Calculated properties

Compound  Space group  System  Method  Remark  Result
Al2La  Fd-3m  vacancy-mediated La self-diffusion jump, jump vector (0.25, 0.25, 0.25) in fractional coordinates, jump length 3.52 Å  RPBE + a wind-force scattering model  the same calculation in r2SCAN missed its lab check; may not be converged; its sign is often wrong in transition metals  electron-wind coefficient K, the wind's effective charge times the resistivity (negative if pushed along the electron flow) (current along the jump) -174 μΩ cm
gaseous BH2⁺  -  singlet, cation of: boron dihydride  ωB97X-D3(BJ)  -  Hirshfeld charge on the B atom 0.81 e; Hirshfeld charge on each H atom 0.09 e
Ru(0001) + 4.0 Cl nm⁻² (terrace)  -  etch step *RuO3 + *Cl → RuO3Cl(g) (the Ru is an adatom, and takes Cl from the terrace), simulation cell with a 1.01 nm² cross-section parallel to the surface  RPBE//r²SCAN+rVV10  not checked against measurements; a higher saddle may lie on the way; a lower path may exist; the open-shell product is less sure  overall barrier (largest rise from any state to a later one, desorption included) 3.95 eV
Mo  Im-3m  Si_Mo at the 1/2⟨111⟩ edge dislocation, 1/2⟨111⟩(110) slip system, dislocation line along ⟨112⟩, one defect every 7.7 Å along the dislocation  DFT (PBEsol)  -  distance from Si to its nearest atom (at the core) 2.44 Å; Löwdin charge of Si (at the core) -0.32 e; distance of its best site from the core's centre 0.7 Å; excess Voronoi volume of its best site in the clean core -3.3 %
an isolated pair of neutral Kr and Tl atoms  -  lowest electronic state found, classical scattering by the repulsive part of the potential, by centre-of-mass energy  scalar-relativistic Hartree-Fock  not checked against measurements  momentum-transfer cross section (at 100 eV) 5.55 Å²; momentum-transfer cross section (at 300 eV) 3.48 Å²; momentum-transfer cross section (at 1000 eV) 1.97 Å²; momentum-transfer cross section (at 3000 eV) 1.07 Å²
an O vacancy near the interface of amorphous HfO2 on amorphous InGaZnO4  -  2.8 Å into the amorphous InGaZnO4 from interface 2, at a site bonded to 1 Ga + 2 In + 1 Zn  HISS  one site in one model; one charge is only metastable; the glass itself may hold the carrier; the defect moves or rebonds away from this site; not converged with the cell's size; a lower structure may be missing; the same calculation in HSE06 missed its lab check  transition level above valence band of amorphous InGaZnO4 (+2/0) 3.78 eV
fluorinated α-Al2O3(0001), θ(F) = 15.3 nm⁻²  -  reaction Al(OCH3)* + 2 F* → Al vacancy + AlF2(OCH3)(g) at a top Al atom (originally bonded to 3 O and 3 F), simulation cell with a 1.37 nm² cross-section parallel to the surface  HSE06-D3(BJ)//r²SCAN+rVV10  not checked against measurements  desorption energy of the etch product 4.98 eV
CO adsorbed on monolayer MoS2 (freestanding)  -  non-dissociative adsorption, θ = 0.72 nm⁻²  r²SCAN+rVV10  not checked against measurements  adsorption energy (negative if bound) -0.10 eV
Al in place of one Co atom 2.1 Å below the Al/Co-terminated CoAl(110) surface  -  -  rev-vdW-DF2  this method missed its lab check on pure metals  substitution energy (Al taken from solid Al, Co returned to ferromagnetic solid Co) 0.90 eV; segregation energy (from the like site 4.1 Å deep, negative if this site is favored) -0.88 eV
isolated neutral S–I diatomic system  -  lowest electronic state found, head-on collision, vs. center-of-mass energy  scalar-relativistic CCSD(T)  not checked against measurements  distance of closest approach (at 1 eV) 1.867 Å; distance of closest approach (at 3 eV) 1.785 Å; distance of closest approach (at 10 eV) 1.621 Å; distance of closest approach (at 30 eV) 1.407 Å; distance of closest approach (at 100 eV) 1.115 Å; distance of closest approach (at 300 eV) 0.834 Å
polar orthorhombic (Pca21) ZrO2 with B on 6.25% of the cation sites and compensating vacancies on 1.56% of the O sites  -  stress-free, one quasi-random Zr30B2O63 cell  r²SCAN+rVV10  -  density 5.783 g/cm³; effective polar phonon frequency 313 cm-1
the gas-phase dissociative ionization e⁻ + Zr(CF3)Cl3 → ZrCl3⁺ + CF3 + 2 e⁻  -  -  ωB97M-V//ωB97X-D3(BJ)  not checked against measurements  thermochemical threshold energy at 0 K 10.71 eV